{"compound": "L10 NiCu (110)", "system": "film thickness 10.5 Å", "method": "PBEsol", "density of states within about 0.2 eV of the Fermi level [states/eV per atom]": 1.632}
{"compound": "dhcp Pd", "space_group": "P63/mmc", "system": "(0001) surface, 11.3 Å film", "method": "optB88-vdW", "density of states within about 0.2 eV of the Fermi level [states/eV per atom]": 2.364}
{"compound": "Ga-I (100)", "system": "film thickness 9.1 Å", "method": "BLYP", "remark": "doubtful", "density of states within about 0.2 eV of the Fermi level [states/eV per atom]": 0.410}
{"compound": "VTiCN", "space_group": "R3m", "system": "(11-20) surface, 4.4 Å film", "method": "vdW-DF2", "density of states within about 0.2 eV of the Fermi level [states/eV per atom]": 0.523}
{"compound": "FeB-type TiSi (001)", "system": "film thickness 10.0 Å", "method": "PBEsol", "density of states within about 0.2 eV of the Fermi level [states/eV per atom]": 0.863}
{"compound": "FeNiZnSn (110)", "space_group": "P4mm", "system": "film thickness 6.4 Å", "method": "PBE", "density of states within about 0.2 eV of the Fermi level [states/eV per atom]": 0.719, "spin polarisation near the Fermi level [%]": -18.48, "largest spin moment on one atom [μB]": 2.604}
{"compound": "ZrTiSi4 (110)", "space_group": "F222", "system": "film thickness 6.4 Å", "method": "PBEsol", "density of states within about 0.2 eV of the Fermi level [states/eV per atom]": 0.558}
{"compound": "Ta2CS", "system": "thin film exposing the (11-20) face, roughly 8 angstroms thick, using the ordered phase's crystallographic axes, outermost carbon atoms replaced by nitrogen", "method": "PBE", "density of states within about 0.2 eV of the Fermi level [states/eV per atom]": 0.511}